DFT results

[HSE06] alpha-Al2O3 (space group R-3c, #167), Ge_Al–V_Al pair, charge -1, spin 1/2, about C1 symmetry, nucleus: Al with 6 O at 1.86 to 1.94 Å, 1.89 Å from the atom with the most spin (remark: the isotropic part lacks core polarization): smallest-magnitude principal component of A(²⁷Al) = -17.2 MHz, intermediate-magnitude principal component of A(²⁷Al) = -20.4 MHz, largest-magnitude principal value of the ²⁷Al hyperfine tensor = -20.7 MHz